CaAg2SnS4 in I-42m, (100) surface, 15.3 Å film | HSE06 | specific surface energy 0.63 J m⁻²
SnGeSi₂O₈ in P2, Bi substituting for Sn, 1 out of 4 | PBEsol | calculated width of the largest electronic gap close to EF 1.537 eV | calculated gap between the highest occupied and lowest unoccupied levels 0.000 eV
MnCl₄ (manganese chloride) in C2/c | rVV10 | largest local spin magnetic moment μ_spin 2.602 μB
Pt5Ag6 in C2/m | PBEsol (remark: without LO-TO splitting) | highest-frequency Γ mode without LO–TO splitting 190 cm^-1
Li₈N₂Te in I4₁md, P substituting for Te, 1 out of 4 | HSE06 (remark: doubtful) | cell spin magnetic moment 0.265 μB | largest local spin magnetic moment μ_spin 0.051 μB
Ta-Mo compound TaMo₂ in I4/mmm, neutral vacant Ta site, 27 atoms/cell | vdW-DF-cx | density of electronic states g(E) within roughly 0.4 eV on either side of the Fermi level 0.670 states/eV per atom
Al₂InAs₂Sb in Pm, Sn substituting for In (next to 3 As and 1 Sb), 1 out of 4 | PBEsol (remark: doubtful) | substitutional energy 0.77 eV
Al2PBi in I-42d, Si substituting for P, 1 in 8 | HSE06 (remark: doubtful: it includes the strain energy of another functional's geometry) | substitutional energy 2.26 eV
RhCu3 in I4/mmm, (100) surface, 5.5 Å film | vdW-DF3-opt1 | density of electronic states g(E) within roughly 0.2 eV on either side of the Fermi level 1.116 states/eV per atom
Sc-Ir-Cu-Zn compound Sc₄IrCu₂Zn in R3̄m, neutral vacant Sc site (14-fold site), 32 atoms/cell | BEEF-vdW | density of electronic states g(E) within roughly 0.4 eV on either side of the Fermi level 0.717 states/eV per atom
Ti-Au-Al compound TiAu₂Al in Fm3̄m, Cu substituting for Au, 1 out of 16 | PET-OMat-S (machine-learned potential) | substitutional energy 0.41 eV
SrAg5In, (100) film, about 7 Å thick | LDA | density of electronic states g(E) within roughly 0.2 eV on either side of the Fermi level 0.363 states/eV per atom